Crystal & Space group & System & Theory & Calculated minimum direct band gap [eV] & measured \\
\hline
SO$_2$ & P2$_1$, monoclinic & at 3 GPa & HSE06+D3 & 4.420 & - \\
Cu$_2$Ga$_2$Se$_3$Te & C2, monoclinic & - & r2SCAN0 & 2.180 & - \\
LaLuY2O6 & Pm & +0.5% uniaxial strain along [100] & DD-RSH-CAM & 6.742 & - \\
In2O3 & Pbcn & +1.5% biaxial strain in the (010) plane & r2SCAN & 1.514 & unstrained In2O3 (cubic, Ia-3): band gap = 2.8 eV (direct) \\